First-principles data

The (110) surface of VMo8 (space group I4/mmm) (13.2 Å film) was studied in LDA (VWN), where its density of states within about 0.2 eV of the Fermi level equals 0.753 states/eV per atom. Within HSE, the (110) surface of FeSi (space group Pm-3m) (5.8 Å film) is found to have a density of states within about 0.2 eV of the Fermi level of 0.314 states/eV per atom. Within HSE, the Ba2Pt4InSn(10-10) surface (space group P-3m1) (thickness t = 12.0 Å) is found to have a density of states within about 0.2 eV of the Fermi level of 0.451 states/eV per atom. Within HSE, the MgFeIr2(110) surface (space group Fm-3m) (thickness t = 4.3 Å) is found to have a density of states within about 0.2 eV of the Fermi level of 0.515 states/eV per atom, a spin polarisation near the Fermi level of -0.22 % and a largest spin moment on one atom of 3.489 μB. V5GaAl2 (space group I4/mmm) was studied in BEEF-vdW, where its density of states within about 0.2 eV of the Fermi level equals 0.861 states/eV per atom. A film, in (110) orientation, of Pd8Te (thickness ~12 Å, Cu replacing the outermost Pd atoms) was studied in GGA-PBEsol, where its density of states within about 0.2 eV of the Fermi level equals 0.513 states/eV per atom. Within r²SCAN, the RuCoNi2(11-20) surface (space group R-3m) (thickness t = 6.3 Å) is found to have a density of states within about 0.2 eV of the Fermi level of 1.087 states/eV per atom, a spin polarisation near the Fermi level of -34.58 % and a largest spin moment on one atom of 2.071 μB. A film, in (001) orientation, of CaInF6 (thickness ~13 Å, Cl replacing the outermost F atoms) was studied in r²SCAN, where its density of states within about 0.2 eV of the Fermi level equals 1.984 states/eV per atom.